Calculated properties

crystal & system & method & result \\
\hline
the third transition state in the aqueous cleavage of the Ge-Ge bond of GeH(GeH3)(OH)-GeH3 (a cluster model of germanium) by OH⁻ with N(CH3)4⁺ & 3 further explicit waters, etchant at 1 mol/L, its parts already together, associative path; at this point: H transfer & B3LYP-D4/C-PCM & Ge–Ge distance to the leaving group 4.189 Å; imaginary-mode frequency ν$_i$ (magnitude) 1394 cm⁻¹ \\
the second transition state in the aqueous cleavage of the Ge-Ge bond of Ge(GeH3)(OH)2-GeH3 (a cluster model of germanium) by F⁻ & 6 further explicit waters, etchant at 1 mol/L, associative path; at this point: Ge-Ge breaks & B3LYP-D4/C-PCM & Ge–Ge distance to the leaving group 3.580 Å; imaginary-mode frequency ν$_i$ (magnitude) 49 cm⁻¹ \\
first transition state in the aqueous cleavage of the Ge-Ge bond of Ge(GeH3)3-GeH3 (a cluster model of germanium) by water (helped by H3PO4) & 3 further explicit waters, etchant at 1 mol/L, direct path with no adduct; at this point: Ge-O forms and Ge-Ge breaks & B3LYP-D4/C-PCM & Ge–Ge distance to the leaving group 3.479 Å; imaginary-mode frequency ν$_i$ (magnitude) 103 cm⁻¹; length of the partially formed Ge-O bond 1.992 Å; entering group–reaction centre–leaving group angle 164 degrees \\
the first transition state in the aqueous cleavage of the Ge-Ge bond of Ge(GeH3)2(OH)-GeH3 (a cluster model of germanium) by HF2⁻ with NH4⁺ & 3 further explicit waters, etchant at 1 mol/L, its parts already together, direct path with no adduct; at this point: Ge-F forms, Ge-Ge breaks and H transfer & B3LYP-D4/C-PCM & Ge–Ge distance to the leaving group 3.767 Å; imaginary-mode frequency ν$_i$ (magnitude) 37 cm⁻¹; length of the partially formed Ge-F bond 1.834 Å; entering group–reaction centre–leaving group angle 156 degrees \\
third transition state in the aqueous cleavage of the Ge-Ge bond of Ge(GeH3)(OH)2-GeH3 (a cluster model of germanium) by HF2⁻ & 4 further explicit waters, etchant at 1 mol/L, associative path; at this point: H transfer & B3LYP-D4/C-PCM & Ge–Ge distance to the leaving group 4.245 Å; imaginary-mode frequency ν$_i$ (magnitude) 961 cm⁻¹ \\